Simulation summary

As measured, NiS (B8 (NiAs type), P63/mmc) has an ordered moment of 1.5 μB (for Ni, at 0 K). With r2SCAN, we obtain for nickel sulfide (NiS) (P6₃/mmc, #194) a max. atomic moment of 1.22 μ_B, a magnetisation μ0M of 0.00 T and a ferromagnetic stabilization energy relative to the lowest competing magnetic order of -268 meV per magnetic atom. In the lab, MnO (Fm-3m) shows an ordered moment of 5 μB (for Mn, neutron diffraction). With HSE06, we obtain for manganese oxide (MnO) (Pca2₁, #29) a max. atomic moment of 4.01 μ_B, a magnetisation μ0M of 0.00 T and a ferromagnetic stabilization energy relative to the lowest competing magnetic order of -160 meV per magnetic atom. Calculations on Ba3CS (C2/m) with r2SCAN yield a max. atomic moment of 0.14 μ_B, a magnetisation μ0M of 0.01 T, a modulus of the electron spin polarization P(EF) of 48 % and a ferromagnetic stabilization energy relative to the lowest competing magnetic order of 7 meV per magnetic atom. With r2SCAN+U, we obtain for MgCu₃Si₄O₁₂ (P2/m, #10) (remark: the magnetic order is undecided) a max. atomic moment of 0.74 μ_B, a magnetisation μ0M of 0.00 T and a ferromagnetic stabilization energy relative to the lowest competing magnetic order of -1 meV per magnetic atom. Calculations on gallium zirconium nitride (GaZr₃N₅) (Cm, #8) with r2SCAN (remark: the magnetic order is undecided) yield a max. atomic moment of 0.12 μ_B, a magnetisation μ0M of 0.00 T and a modulus of the electron spin polarization P(EF) of 27 %. Calculations on platinum aluminum chromium selenide (PtAlCrSe₄) (C2/m, #12) with r2SCAN+rVV10 (remark: the magnetic order is undecided) yield a max. atomic moment of 3.42 μ_B, a magnetisation μ0M of 0.02 T, a modulus of the electron spin polarization P(EF) of 2 % and a ferromagnetic stabilization energy relative to the lowest competing magnetic order of 0.0 meV per magnetic atom. Calculations on Ni₂Mg₄GeO₈ (I4/mmm, #139) with r2SCAN yield a max. atomic moment of 1.57 μ_B, a magnetisation μ0M of 0.00 T and a ferromagnetic stabilization energy relative to the lowest competing magnetic order of -179 meV per magnetic atom. With r2SCAN, we obtain for CrHf₄C₃P₂ (P3̄m1, #164) a max. atomic moment of 2.44 μ_B, a magnetisation μ0M of 0.00 T, a modulus of the electron spin polarization P(EF) of 0.00 % and a ferromagnetic stabilization energy relative to the lowest competing magnetic order of -168 meV per magnetic atom. Calculations on nickel indium oxide (Ni₂In₂O₅) (P1, #1) with r2SCAN+U yield a max. atomic moment of 1.68 μ_B, a magnetisation μ0M of 0.00 T and a ferromagnetic stabilization energy relative to the lowest competing magnetic order of -66 meV per magnetic atom. With HSE06, we obtain for cesium vanadium fluoride (CsVF₃) (P6₃/mmc, #194) a max. atomic moment of 2.22 μ_B, a magnetisation μ0M of 0.00 T and a ferromagnetic stabilization energy relative to the lowest competing magnetic order of -116 meV per magnetic atom. With r2SCAN+U, we obtain for Fe₂O₅Te (P2₁/c, #14) a max. atomic moment of 3.95 μ_B, a magnetisation μ0M of 0.00 T and a ferromagnetic stabilization energy relative to the lowest competing magnetic order of -128 meV per magnetic atom. Calculations on FeCoNiCuSr₂N₄ (P2, #3) with r2SCAN yield a max. atomic moment of 2.99 μ_B, a magnetisation μ0M of 0.09 T, a modulus of the electron spin polarization P(EF) of 73 % and a ferromagnetic stabilization energy relative to the lowest competing magnetic order of -167 meV per magnetic atom. With r2SCAN+U, we obtain for zinc iron scandium oxide (Zn₂FeScO₅) (P3̄m1, #164) a max. atomic moment of 3.78 μ_B, a magnetisation μ0M of 0.00 T and a ferromagnetic stabilization energy relative to the lowest competing magnetic order of -227 meV per magnetic atom. Calculations on Cr₂GeO₅ (P2₁/c, #14) with r2SCAN+U yield a max. atomic moment of 2.43 μ_B, a magnetisation μ0M of 0.00 T and a ferromagnetic stabilization energy relative to the lowest competing magnetic order of -30 meV per magnetic atom. Calculations on niobium chromium phosphide (NbCrP₃) (P2₁/m, #11) with r2SCAN+rVV10 yield a max. atomic moment of 2.51 μ_B, a magnetisation μ0M of 0.01 T, a modulus of the electron spin polarization P(EF) of 21 % and a ferromagnetic stabilization energy relative to the lowest competing magnetic order of -68 meV per magnetic atom. With r2SCAN, we obtain for cobalt hydride (Co₇H) (R3̄m, #166) a max. atomic moment of 1.98 μ_B, a magnetisation μ0M of 1.66 T, a modulus of the electron spin polarization P(EF) of 58 % and a ferromagnetic stabilization energy relative to the lowest competing magnetic order of -8 meV per magnetic atom.